Simulation summary

cubic Zr<sub>6</sub>Pd<sub>7</sub>Al<sub>16</sub> in Fm-3m, no. 225, (100) slab / DFT-r2SCAN / E<sub>surf</sub>: 1.9 J/m2
monoclinic Er<sub>2</sub>Mo<sub>2</sub>C<sub>3</sub> in C2/m, no. 12, (20-1) slab / DFT-r2SCAN / E<sub>surf</sub>: 2.2 J/m2
CaZn7Te8O32 in C2, (010) surface / DFT-r2SCAN / E<sub>surf</sub>: 0.7 J/m2
Ta3Ga2N in P4132, (110) surface / DFT-r2SCAN / E<sub>surf</sub>: 1.9 J/m2
tetragonal Ti<sub>4</sub>NbIn<sub>3</sub> in I4/mmm, no. 139, (001) slab / DFT-r2SCAN / E<sub>surf</sub>: 1.7 J/m2
tetragonal Rb<sub>2</sub>SnTe<sub>5</sub> in I4/mcm, no. 140, (110) slab / r2SCAN+rVV10 / E<sub>surf</sub>: 0.3 J/m2
orthorhombic La<sub>2</sub>MgCo<sub>2</sub> in Cmmm, no. 65, (010) slab / DFT-PBEsol / E<sub>surf</sub>: 0.7 J/m2
hexagonal Mg<sub>2</sub>IrGa<sub>3</sub> in P6<sub>3</sub>/mmc, no. 194, (10-10) slab / DFT-r2SCAN / E<sub>surf</sub>: 0.8 J/m2
BiIn4Te3 in I4/mmm, (001) surface / RPBE / E<sub>surf</sub>: 0.1 J/m2
TiNi6Ge in P4/mmm, (112) surface, no spin / DFT-r2SCAN / E<sub>surf</sub>: 2.1 J/m2
orthorhombic ScSi (scandium monosilicide) in Pnma, no. 62, (211) slab / DFT-r2SCAN / E<sub>surf</sub>: 1.4 J/m2
tetragonal CdZn<sub>4</sub>Se<sub>5</sub> in I-4m2, no. 119, (001) slab / DFT-r2SCAN / E<sub>surf</sub>: 0.6 J/m2
CaSn2O3 in Pnma, (001) surface / DFT-r2SCAN / E<sub>surf</sub>: 0.5 J/m2
hexagonal AgAuAl<sub>2</sub>O<sub>4</sub> in P-6m2, no. 187, (11-20) slab / DFT-r2SCAN / E<sub>surf</sub>: 1.4 J/m2
rhombohedral HgCd<sub>4</sub>S<sub>5</sub> in R3m, no. 160, (11-20) slab / DFT-r2SCAN / E<sub>surf</sub>: 0.4 J/m2
tetragonal Zr<sub>2</sub>FeGa<sub>8</sub> in P4/mmm, no. 123, (001) slab / DFT-r2SCAN / E<sub>surf</sub>: 1.2 J/m2
monoclinic Ca<sub>2</sub>Mn<sub>3</sub>O<sub>8</sub> in C2/m, no. 12, (110) slab / r2SCAN+U / E<sub>surf</sub>: 1.2 J/m2
hexagonal GdMgPt in P-62m, no. 189, (10-10) slab / DFT-r2SCAN / E<sub>surf</sub>: 1.2 J/m2
orthorhombic K<sub>3</sub>Hg<sub>8</sub>In<sub>3</sub> in Immm, no. 71, (101) slab / r2SCAN+rVV10 / E<sub>surf</sub>: 0.5 J/m2
YRhGe2 in Immm, (001) surface / DFT-r2SCAN / E<sub>surf</sub>: 1.3 J/m2
orthorhombic As<sub>4</sub>Se<sub>3</sub> (tetraarsenic triselenide) in Pnma, no. 62, (110) slab / r2SCAN+rVV10 / E<sub>surf</sub>: 0.2 J/m2
Ca13Al14 in C2/m, (100) surface / DFT-r2SCAN / E<sub>surf</sub>: 0.8 J/m2
monoclinic InSn<sub>4</sub>Bi in C2/m, no. 12, (310) slab / DFT-r2SCAN / E<sub>surf</sub>: 0.2 J/m2
SrLaInO4 in Pnma, (100) surface / DFT-r2SCAN / E<sub>surf</sub>: 1.0 J/m2